Calculated properties

tetragonal Ca3O7Sc2 (I4/mmm, No. 139) by LAK → formation energy from the elements -3.0 eV per atom
Cd2V3O8 (C2/m) by PET-OMat-S (machine-learned potential) → average volume per atom 12 Å3/atom
orthorhombic Al2CdO4 (Imma, No. 74), cell parameters taken from CdFe2O4 by DFT-PBEsol → transverse sound velocity vt of the polycrystalline aggregate 3.923 km/s, θD from elastic constants 579.0 K
tetragonal AsBa2H (P4/nmm, No. 129) by DFT-PBEsol → electron band mass 0.22 m_0
orthorhombic AsGePSn (I212121, No. 24) by DFT-PBEsol → mean density of states in a window of roughly ±0.2 eV centred on EF 0.311 states/eV per atom
Pd3TeSSe4 (P3m1), +0.5% biaxial strain in the (0001) plane by DFT-r2SCAN → theoretical band gap Eg 0.0 eV
orthorhombic Au2GeHgS4 (Pmn21, No. 31) by DFT-HSE06 → average volume per atom 24 Å3/atom
Mn4N (Pm-3m), -1.5% biaxial strain in the (110) plane by DFT (LDA) → net spin moment 0.3 μ_B/atom; vs measured: unstrained Mn4N (Pm-3m): saturation moment per atom = 0.2 μB (0 K)
tetragonal NiPt4 (I4/mmm, No. 139) by PET-OMat-S (machine-learned potential) → formation energy from the elements -0.1 eV per atom
tetragonal Ag2CaSe4Sn (I-42m, No. 121) by DFT-r2SCAN → theoretical band gap Eg 1.0 eV
monoclinic PbSSe (P2/m, No. 10) by MACE-MPA-0 (machine-learned potential) → average volume per atom 30 Å3/atom
tetragonal Co8Ru (I4/mmm, No. 139) by DFT-PBEsol → average volume per atom 11 Å3/atom
tetragonal CrPt6V (P4/mmm, No. 123), biaxially strained by +0.75% in the (001) plane by DFT-PBEsol → mean density of states in a window of roughly ±0.2 eV centred on EF 0.963 states/eV per atom, spin polarization near the Fermi level 54.91 %, largest local spin magnetic moment μ_spin 3.017 μB, strain energy per atom 1.862 meV per atom, mean in-plane stress σ∥ (positive = tensile) 2.694 GPa
orthorhombic As2BGa2P (Imm2, No. 44), biaxially strained by +3% in the (001) plane by r²SCAN+D3(BJ) → electron band mass 0.30 m_0
trigonal InSiTe3 (P-31m, No. 162) by r²SCAN+D3(BJ) → average volume per atom 31 Å3/atom
trigonal MoN4Ru2Ti (P-3m1, No. 164), at 3 GPa by mBEEF → mean density of states in a window of roughly ±0.2 eV centred on EF 0.859 states/eV per atom